With r2SCAN-L, we obtain for a neutral Zr-site vacancy (site 1 of 3) in RuZr5 in P4/mmm (24-atom cell, Zr-rich) (remark: doubtful: it includes the strain energy of another functional's geometry) a formation energy of 2.22 eV.
With DFT-HSE06, we obtain for the (010) surface of PtNi2 in Cmcm (11.0 Å film) (remark: doubtful: it includes the strain energy of another functional's geometry) a surface energy of 1.61 J/m2.